r²SCAN run on MnNi₁₄Sb [P4/mmm] finished: average atomic basin volume of manganese from Bader analysis = 10.3 Å³, average atomic basin volume of nickel from Bader analysis = 11.0 Å³, average atomic basin volume of antimony from Bader analysis = 15.5 Å³
r2SCAN+rVV10 run on HfS₃ [Cmcm] finished: average atomic basin volume of hafnium from Bader analysis = 11.8 Å³, average atomic basin volume of sulfur from Bader analysis = 23.9 Å³
r²SCAN run on Ca2Au2Sn [C2/c] finished: average atomic basin volume of calcium from Bader analysis = 14.5 Å³, average atomic basin volume of gold from Bader analysis = 30.0 Å³, average atomic basin volume of tin from Bader analysis = 32.1 Å³
r²SCAN run on Hf₂TaIr [P4/mmm] finished: average atomic basin volume of hafnium from Bader analysis = 14.2 Å³, average atomic basin volume of tantalum from Bader analysis = 22.4 Å³, average atomic basin volume of iridium from Bader analysis = 23.3 Å³
r²SCAN run on Nb₃Fe₈Ni [R3m] finished: average atomic basin volume of niobium from Bader analysis = 14.5 Å³, average atomic basin volume of iron from Bader analysis = 12.5 Å³, average atomic basin volume of nickel from Bader analysis = 13.7 Å³
r²SCAN run on ScHf5Ir6 [Immm] finished: average atomic basin volume of scandium from Bader analysis = 10.0 Å³, average atomic basin volume of hafnium from Bader analysis = 12.3 Å³, average atomic basin volume of iridium from Bader analysis = 22.6 Å³
r2SCAN+rVV10 run on K₃TlIn₂Cl₆ [C2/m] finished: average atomic basin volume of potassium from Bader analysis = 21.1 Å³, average atomic basin volume of thallium from Bader analysis = 32.4 Å³, average atomic basin volume of indium from Bader analysis = 31.5 Å³, average atomic basin volume of chlorine from Bader analysis = 35.9 Å³
r²SCAN run on La₂Pt₃GaGe₄ [P-4m2] finished: average atomic basin volume of lanthanum from Bader analysis = 21.4 Å³, average atomic basin volume of platinum from Bader analysis = 23.5 Å³, average atomic basin volume of gallium from Bader analysis = 16.8 Å³, average atomic basin volume of germanium from Bader analysis = 16.6 Å³
r²SCAN run on Sr2GaSn [Amm2] finished: average atomic basin volume of strontium from Bader analysis = 22.9 Å³, average atomic basin volume of gallium from Bader analysis = 39.5 Å³, average atomic basin volume of tin from Bader analysis = 46.9 Å³
r2SCAN+rVV10 run on La6Ge2SbSe3 [C2/m] finished: average atomic basin volume of lanthanum from Bader analysis = 23.9 Å³, average atomic basin volume of germanium from Bader analysis = 37.0 Å³, average atomic basin volume of antimony from Bader analysis = 41.5 Å³, average atomic basin volume of selenium from Bader analysis = 35.1 Å³
r²SCAN run on Sc₂MnPd₉ [P4/mmm] finished: average atomic basin volume of scandium from Bader analysis = 9.8 Å³, average atomic basin volume of manganese from Bader analysis = 11.1 Å³, average atomic basin volume of palladium from Bader analysis = 17.2 Å³
r²SCAN run on CrB-type ScSi [Cmcm] finished: average atomic basin volume of scandium from Bader analysis = 11.7 Å³, average atomic basin volume of silicon from Bader analysis = 24.4 Å³
r²SCAN run on Sr₂Pd₆SiSb [C2/m] finished: average atomic basin volume of strontium from Bader analysis = 19.8 Å³, average atomic basin volume of palladium from Bader analysis = 22.9 Å³, average atomic basin volume of silicon from Bader analysis = 12.9 Å³, average atomic basin volume of antimony from Bader analysis = 26.0 Å³
r2SCAN+rVV10 run on Na₂CeBiSe₄ [P2/m] finished: average atomic basin volume of sodium from Bader analysis = 9.7 Å³, average atomic basin volume of cerium from Bader analysis = 21.1 Å³, average atomic basin volume of bismuth from Bader analysis = 23.6 Å³, average atomic basin volume of selenium from Bader analysis = 37.8 Å³
r²SCAN run on Y₆RhS₅ [C2/m] finished: average atomic basin volume of yttrium from Bader analysis = 15.3 Å³, average atomic basin volume of rhodium from Bader analysis = 32.2 Å³, average atomic basin volume of sulfur from Bader analysis = 27.4 Å³
r²SCAN run on MgHf₅Rh₆ [Immm] finished: average atomic basin volume of magnesium from Bader analysis = 5.5 Å³, average atomic basin volume of hafnium from Bader analysis = 13.1 Å³, average atomic basin volume of rhodium from Bader analysis = 22.0 Å³
r²SCAN run on Zr3Fe5Co3Al [R3m] finished: average atomic basin volume of zirconium from Bader analysis = 13.9 Å³, average atomic basin volume of iron from Bader analysis = 14.2 Å³, average atomic basin volume of cobalt from Bader analysis = 14.4 Å³, average atomic basin volume of aluminum from Bader analysis = 12.5 Å³
r²SCAN run on AgCd₂AlO₄ [I-42m] finished: average atomic basin volume of silver from Bader analysis = 19.9 Å³, average atomic basin volume of cadmium from Bader analysis = 16.3 Å³, average atomic basin volume of aluminum from Bader analysis = 3.6 Å³, average atomic basin volume of oxygen from Bader analysis = 14.6 Å³
r²SCAN run on Y₇In₃C₂ [Cmmm] finished: average atomic basin volume of yttrium from Bader analysis = 17.7 Å³, average atomic basin volume of indium from Bader analysis = 42.9 Å³, average atomic basin volume of carbon from Bader analysis = 19.4 Å³
r2SCAN+rVV10 run on Nb4P2S21 [C2] finished: average atomic basin volume of niobium from Bader analysis = 12.2 Å³, average atomic basin volume of phosphorus from Bader analysis = 9.8 Å³, average atomic basin volume of sulfur from Bader analysis = 25.9 Å³
r²SCAN run on CaPdAg₃ [P2₁/m] finished: average atomic basin volume of calcium from Bader analysis = 12.6 Å³, average atomic basin volume of palladium from Bader analysis = 20.7 Å³, average atomic basin volume of silver from Bader analysis = 20.4 Å³
r²SCAN run on TaNb₆Ni₆ [R-3m] finished: average atomic basin volume of tantalum from Bader analysis = 15.2 Å³, average atomic basin volume of niobium from Bader analysis = 15.3 Å³, average atomic basin volume of nickel from Bader analysis = 13.2 Å³
r2SCAN+U run on GaCr₂O₆ [P4₂/mnm] finished: average atomic basin volume of gallium from Bader analysis = 6.8 Å³, average atomic basin volume of chromium from Bader analysis = 6.6 Å³, average atomic basin volume of oxygen from Bader analysis = 11.1 Å³
r²SCAN run on ScNi₄Au [F-43m] finished: average atomic basin volume of scandium from Bader analysis = 9.8 Å³, average atomic basin volume of nickel from Bader analysis = 12.0 Å³, average atomic basin volume of gold from Bader analysis = 19.5 Å³
r2SCAN+rVV10 run on Rb2HgZn2Br6 [P-1] finished: average atomic basin volume of rubidium from Bader analysis = 29.2 Å³, average atomic basin volume of mercury from Bader analysis = 43.9 Å³, average atomic basin volume of zinc from Bader analysis = 13.4 Å³, average atomic basin volume of bromine from Bader analysis = 39.4 Å³
r²SCAN run on HfZrZn₆ [P-6m2] finished: average atomic basin volume of hafnium from Bader analysis = 15.1 Å³, average atomic basin volume of zirconium from Bader analysis = 15.0 Å³, average atomic basin volume of zinc from Bader analysis = 16.1 Å³
r²SCAN run on BaRuGe₃ [I4mm] finished: average atomic basin volume of barium from Bader analysis = 24.1 Å³, average atomic basin volume of ruthenium from Bader analysis = 20.9 Å³, average atomic basin volume of germanium from Bader analysis = 20.7 Å³
r2SCAN+rVV10 run on Bi₄Te₂O₉Br₂ [P4mm] finished: average atomic basin volume of bismuth from Bader analysis = 17.8 Å³, average atomic basin volume of tellurium from Bader analysis = 17.4 Å³, average atomic basin volume of bromine from Bader analysis = 32.1 Å³, average atomic basin volume of oxygen from Bader analysis = 12.5 Å³
r2SCAN+rVV10 run on C₁₅H₁₄Cl₂ [P-1] finished: average atomic basin volume of carbon from Bader analysis = 10.3 Å³, average atomic basin volume of hydrogen from Bader analysis = 6.7 Å³, average atomic basin volume of chlorine from Bader analysis = 30.5 Å³
r²SCAN run on Ir2CrGa [P4/mmm] finished: average atomic basin volume of iridium from Bader analysis = 17.8 Å³, average atomic basin volume of chromium from Bader analysis = 9.3 Å³, average atomic basin volume of gallium from Bader analysis = 9.8 Å³
r2SCAN+rVV10 run on C₁₈H₃₀CdN₄O₆S₂ [P-1] finished: average atomic basin volume of nitrogen from Bader analysis = 11.2 Å³, average atomic basin volume of hydrogen from Bader analysis = 5.9 Å³, average atomic basin volume of cadmium from Bader analysis = 15.6 Å³, average atomic basin volume of carbon from Bader analysis = 9.6 Å³, average atomic basin volume of oxygen from Bader analysis = 17.3 Å³, average atomic basin volume of sulfur from Bader analysis = 5.1 Å³
r²SCAN run on SrAl₃Si [I4mm] finished: average atomic basin volume of strontium from Bader analysis = 19.2 Å³, average atomic basin volume of aluminum from Bader analysis = 17.6 Å³, average atomic basin volume of silicon from Bader analysis = 34.0 Å³